DFT results

Q: What does r²SCAN with HSE06's shift give for a-Sn₀.₄₂In₀.₃₁Si₀.₂₇Ox (remark: a learned potential made the glass)?
A: The refractive index at 633 nm is 1.918.

Q: What does r²SCAN with HSE06's shift give for amorphous Zn55In29Hf8Mg8 oxide (remark: a learned potential made the glass)?
A: The refractive index at 633 nm is 2.060.

Q: What does r²SCAN with HSE06's shift give for amorphous zinc tin indium oxide (Sn/(Zn+Sn+In) = 0.3, In/(Zn+Sn+In) = 0.08) (remark: a learned potential made the glass)?
A: The refractive index at 633 nm is 2.079.

Task: estimate the r²SCAN with HSE06's shift result for amorphous zinc indium gallium oxide (In/(Zn+In+Ga) = 0.2, Ga/(Zn+In+Ga) = 0.13) (remark: a learned potential made the glass).
Answer: refractive index at 633 nm 2.080

Task: estimate the r²SCAN with HSE06's shift result for amorphous Si71C29 at 2.454 g/cm³ (remark: a learned potential made the glass; this method failed a lab check: refractive index).
Answer: refractive index at 633 nm 3.587

Task: estimate the r²SCAN with HSE06's shift result for a-Sn₀.₅₅In₀.₁₉Si₀.₁₈Al₀.₀₈Ox (remark: a learned potential made the glass).
Answer: refractive index at 633 nm 1.958

Q: What does r²SCAN with HSE06's shift give for a-In₀.₄₇Zn₀.₂₆Sn₀.₁₇Zr₀.₁Ox (remark: a learned potential made the glass)?
A: The refractive index at 633 nm is 2.108.

Q: What does r²SCAN with HSE06's shift give for a-Zn₀.₅₉Ga₀.₃Hf₀.₁₁Ox (remark: a learned potential made the glass)?
A: The refractive index at 633 nm is 1.994.

Q: What does r²SCAN with HSE06's shift give for amorphous In74Hf21Sn5 oxide (remark: a learned potential made the glass)?
A: The refractive index at 633 nm is 2.100.

Task: estimate the r²SCAN with HSE06's shift result for a-Sn₀.₆₈Al₀.₂₂Zn₀.₁Ox (remark: a learned potential made the glass).
Answer: refractive index at 633 nm 1.998

Task: estimate the r²SCAN with HSE06's shift result for amorphous C55Si25H20 at 2.339 g/cm³ (remark: a learned potential made the glass; this method failed a lab check: refractive index).
Answer: refractive index at 633 nm 2.582

Task: estimate the r²SCAN with HSE06's shift result for amorphous Si74H26 at 2.272 g/cm³ (remark: a learned potential made the glass; this method failed a lab check: refractive index).
Answer: refractive index at 633 nm 3.907